Computed values

Q: What does DFT (LDA) give for tetradymite-type Bi₂Se₂Te (uniaxial [0001] strain of +3.6%)?
A: The onset of strong absorption (10 per μm) is 1.250 eV, the reflectance at 589 nm is 60.12 %, the refractive index at 589 nm is 5.410, the extinction coefficient at 589 nm is 3.631, the refractive index at 193 nm is 1.003 and the extinction coefficient at 193 nm is 1.188.

Q: What does DFT (LDA) give for tetragonal CrCo₂PdN (space group P4/mmm, No. 123) (remark: doubtful)?
A: The volume is 10.3 Å³ per atom.